Calculated properties

Crystal  Symmetry  Method  First-neighbor distance r(Mo–O) [angstrom]  First-neighbor distance r(Cu–O) [angstrom]
cupric molybdate  P-1  r²SCAN+U  1.73  1.93